{"compound": "cubic ordered GaSb₀.₇₅P₀.₂₅", "space_group": "P4̄3m, no. 215", "method": "RPBE", "remark": "doubtful", "density of states within about 0.2 eV of the Fermi level [states/eV per atom]": 0.016}
{"compound": "cubic Cs₂CuAlI₆", "space_group": "Fm3̄m, no. 225", "method": "PBE", "formation energy [eV per atom]": -0.9}
{"compound": "Pb3Ti2SnO9", "space_group": "P4mm", "system": "-2.4% biaxial strain in the (001) plane", "method": "r²SCAN", "remark": "doubtful", "energy relative to the unstrained cell [meV/atom]": 1.410}
{"compound": "trigonal Sr₅V₃Mn₂O₁₅", "space_group": "P3̄m1, no. 164", "method": "PBE+U", "volume [Å³ per atom]": 13}